We ran hybrid DFT (HSE06) on BaY2Se4 (space group Pnma) and found that its calculated band gap Eg is 2.16 eV.

We ran hybrid DFT (HSE06) on SrGe3Se4 (space group Pm, #6) and found that its calculated band gap Eg is 0.89 eV.

When (NH4)2Cu2P6O18·8H2O (space group P-1, #2) is calculated with hybrid DFT (HSE06), the calculated band gap Eg is 4.50 eV.

When C20H19ClN2O (space group P1, #1) is calculated with hybrid DFT (HSE06), the calculated band gap Eg is 4.10 eV.

We ran hybrid DFT (HSE06) on Fe5Ti3O12 (space group P1, #1) and found that its calculated band gap Eg is 1.54 eV.

When Na3Tl2TaSe6 (space group C2/m) is calculated with r2SCAN+rVV10, the calculated band gap Eg is 0.00 eV.

We ran hybrid DFT (HSE06) on SrCd4O5 (space group I4/m, #87) and found that its calculated band gap Eg is 1.64 eV.

We ran hybrid DFT (HSE06) on EuSnBr4 (space group R-3m) and found that its calculated band gap Eg is 1.69 eV.